DFT results

| crystal | symmetry | case | method | result |
|---|---|---|---|---|
| CrAcO3 | Pm-3m, No. 221 | - | r²SCAN+rVV10 | volume 12.1 Å³/atom |
| NbAgCl6 | R3, No. 146 | - | r²SCAN+rVV10 | energy of formation -1.34 eV/atom |
| AuRhTh2 | P21/m, No. 11 | - | r²SCAN with the coupling to phonons | Sommerfeld coefficient γ in r2SCAN 9.61 mJ/(mol K²) |
| VBiSr2O6 | Cmc21, No. 36 | temperature: 300 | Boltzmann equation in PET-MAD, on a structure that the potential relaxed and DFT didn't | share of the lattice thermal conductivity that is tunnelling between modes at 300 K by the Boltzmann equation in a learned potential 15 %; share of the heat-carrying phonons' scattering that is by four-phonon collisions at 300 K by the Boltzmann equation in a learned potential 10 %; free path beyond which half of the heat is carried at 300 K by the Boltzmann equation in a learned potential 19.5 nm |